DFT results

Formula & Space group & System & Functional & Remark & net spin moment [μ_B/atom] & experimental value \\
\hline
cubic TiCo$_2$Bi & #225 & - & DFT-r2SCAN & - & 0.72 & - \\
Mn2Fe3 & Fmmm & +1.2% uniaxial strain along [010] & DFT-PBEsol & - & 1.60 & - \\
rhombohedral TaNb$_2$MoCo$_8$ & #160 & +2% biaxial strain in the (0001) plane & DFT-PBE & - & 0.20 & - \\
orthorhombic TiTaAl$_4$ & #22 & - & DFT-PBE & - & 0.07 & - \\
monoclinic FeNiSb$_6$ & #12 & - & DFT-PBE & - & 0.00 & - \\
Ca2PbMnO6 & I4/m & - & DFT-PBE & - & 0.30 & - \\
orthorhombic CoCdO$_3$ & #62 & - & DFT-PBE & - & 0.27 & - \\
rhombohedral Ag$_3$MnF$_6$ & #148 & - & PBE+U & - & 0.40 & - \\
rhombohedral AgFeC$_2$O$_6$ & #148 & -3% uniaxial strain along [0001] & LDA+U & not the ground state & 0.50 & - \\
Co3Au & Pm-3m & +4.5% uniaxial strain along [111], other dimensions held & optB88-vdW & - & 1.27 & - \\
tetragonal Co$_3$Au$_3$PdZn & #99 & - & DFT-PBE & - & 0.69 & - \\
VNbO4 & Cmmm & - & DFT-PBE & - & 0.30 & - \\
CuCrHfSe4 & P2/m & -2% uniaxial strain along [001] & DFT-PBEsol & - & 0.43 & - \\
FeO & I-4m2 & at 6 GPa & HSEsol & - & 0.00 & - \\
monoclinic FeZnSi$_2$O$_6$ & #15 & - & PBE+U & - & 0.40 & - \\
monoclinic Cs$_4$V$_2$O$_5$ & #15 & - & DFT-r2SCAN & - & 0.00 & - \\
monoclinic Ca$_2$CdCrO$_5$ & #9 & - & PBE+U & - & 0.23 & - \\
cubic Bi$_2$RuAlO$_6$ & #225 & at 2 GPa & DFT-PBE & doubtful & 0.06 & - \\
tetragonal Mn$_6$RuPtN$_2$ & #123 & - & DFT-PBEsol & doubtful & 1.03 & - \\
MoOS & F-43m & - & PBE0@PBE & - & 0.67 & - \\
MnFeBr$_4$ & - & 2D form, +2% uniaxial strain in its plane, at right angles to a shortest lattice vector & DFT-PBEsol & - & 1.50 & - \\
Tl4Fe3CoO8 & P2 & - & PBE+U & - & 0.06 & - \\
orthorhombic ZrTa$_2$VN$_4$ & #65 & at 3 GPa & PW91 & - & 0.13 & - \\
Ba2MnSO6 & Fm-3m & - & PBE+U & - & 0.00 & - \\
trigonal CuZnCrF$_6$ & #163 & - & DFT-r2SCAN & - & 0.33 & - \\
calcite-type NiCO$_3$ & - & spins alternating (0001) planes & DFT-PBEsol & - & 0.00 & - \\
orthorhombic Bi$_2$Cr$_2$Al$_2$O$_9$ & #55 & - & PBE+U & - & 0.00 & - \\
hexagonal Mn$_2$ZnCoGe$_2$ & #187 & - & AM05 & - & 0.92 & - \\
K$_{3}$O$_{4}$RbV & P$\bar{1}$, no. 2 & - & DFT-r2SCAN & - & 0.11 & - \\
tetragonal TiVO$_4$ & #119 & at 4 GPa & DFT-PBEsol & - & 0.15 & - \\
trigonal HfVSSe$_3$ & #156 & - & PBE+D3(BJ) & - & 0.17 & - \\
SrRuO3 & I4/mcm & -1.6% biaxial strain in the (100) plane & DFT-PBEsol & - & 0.33 & unstrained SrRuO3 (GdFeO3-type orthorhombic perovskite, Pnma): saturation moment per atom 0.32 μB (approximate) \\